Computed values

Task: estimate the r²SCAN+rVV10 result for orthorhombic PbGeSn2Se3Te (space group No. 38).
Answer: mean nearest-neighbour (NN) distance of germanium for a coordination number of 5 2.844 Å

Q: What does r2SCAN give for orthorhombic BaMgAuSiGe (space group No. 20)?
A: The mean nearest-neighbour (NN) distance of germanium for a coordination number of 5 is 2.731 Å.